Calculated properties

## LaMo6Se4S4 [P1], (010) surface, top layer La, then S
r2SCAN meta-GGA results
work function: 3.13 eV

## DyFe2Ge2 [I4/mmm], (101) surface, top layer Fe, then Ge
r2SCAN meta-GGA results
work function: 4.45 eV

## Ca4Ag3Sn [R-3m], (0001) surface, ending in Ca over Ag, Ca and Sn
r2SCAN meta-GGA results
work function: 2.48 eV

## Zr3Cu4Si4 [Immm], (001) surface, ending in half a plane of Zr over 2 Cu
r2SCAN meta-GGA results
work function: 4.02 eV